{"formula": "amorphous Si₃N₄ surface with 4.3 NH₂ nm⁻² and 4.3 NH nm⁻²", "case": "reaction [C5H9O2]* + HfCl4 → Cl* + [C5H9O2]HfCl3 at a full inhibitor layer of pivalic acid (bound by tBuCOOH + NH2* → C5H9O2* + NH3; 3.4 per nm²), less one molecule per cell,, 1.16 nm² cell", "xc": "ωB97M-V//r²SCAN+rVV10", "remark": "not checked against measurements; its edge-sharing tetrahedra may be unusually reactive; one patch of a glass that a learned potential made; the slab has a lower form", "reaction energy (from the separated reactants to the adsorbed products) [eV]": -0.89, "reaction energy (from the separated reactants to the separated products) [eV]": 0.15}
{"formula": "reaction step from MoF₅* and SiH₃* to MoF₄* and SiH₃F* on the Mo(110) facet", "xc": "rev-vdW-DF2", "remark": "this method puts whole depositions too far uphill", "reaction energy (each species adsorbed separately) [eV]": -0.82}
{"formula": "CH₂CH* → C₂H₂* + H* on the Si-terminated Mo₅Si₃(110) surface", "xc": "RPBE//rev-vdW-DF2", "remark": "not checked against measurements", "reaction energy (each species adsorbed separately) [eV]": -0.31}
{"formula": "the reaction Rh(acac)(CO)2* → Rh(CO)2* + acac* on Rh(211)", "case": "acac: acetylacetonate", "xc": "optB88-vdW//rev-vdW-DF2", "remark": "this method puts whole depositions too far uphill", "reaction energy (each species adsorbed separately) [eV]": -0.22}
{"formula": "the reaction SiH2I2* → SiH2I* + I* on Si-terminated tetragonal MoSi2(112)", "xc": "optB88-vdW//rev-vdW-DF2", "remark": "not checked against measurements", "reaction energy (each species adsorbed separately) [eV]": -1.35}
{"formula": "elementary step CHOH* + * → CH* + OH* on W(110)", "xc": "optB88-vdW//rev-vdW-DF2", "remark": "not checked against measurements", "reaction energy (each species adsorbed separately) [eV]": -2.24}
{"formula": "otherwise H-covered 4H-SiC(000-1) with bilayer steps", "case": "reaction CH3* + H* → CH2* + H2(g) (elimination from an adsorbed fragment; the group's H leaves with the other site's H, and its C atom bonds to that site) at an atom of a step's edge and a top atom bonded to it (Si-CH3 and C-H), 2.62 nm² cell", "xc": "HSE06-D3(BJ)//r²SCAN+rVV10", "remark": "not checked against measurements", "reaction energy (to the separated products) [eV]": 3.35, "reaction energy (to the adsorbed products, before desorption) [eV]": 3.26, "desorption energy of the gaseous product [eV]": 0.09}
{"formula": "Si(100)-(2×1), with one H on each dimer atom", "case": "reaction Si-H* + BCl3 → Si-Cl* + BHCl2, 1.18 nm² cell", "xc": "optB88-vdW//r²SCAN+rVV10", "remark": "not checked against measurements", "reaction energy (from the separated reactants to the adsorbed products) [eV]": -0.42, "reaction energy (from the separated reactants to the separated products) [eV]": -0.27, "desorption energy of the gaseous product [eV]": 0.16}